Task: estimate the DD-RSH-CAM result for a K_Si center in beta-N4Si3 (remark: this charge state isn't settled).
Answer: dNN(K–N) at q = +3 2.43 Å, K dopant offset from the lattice site at q = +3 2.32 Å, dNN(K–N) at q = +2 2.26 Å and K dopant offset from the lattice site at q = +2 1.43 Å